| formula | symmetry | system | method | remark | e²Qq/h of ¹¹⁵In [MHz] |
|---|---|---|---|---|---|
| bixbyite In2O3 | Ia-3 | Mo on In's site next to interstitial O, charge 0, spin 1/2, on the In site with 6 O at a mean 2.19 Å, about C1 symmetry, nucleus: In with 6 O at 2.12 to 2.22 Å, 3.32 Å from the atom with the most spin | DD-PBE0 on HSE06 geometries | the sign means little, as η is near 1 | -127 |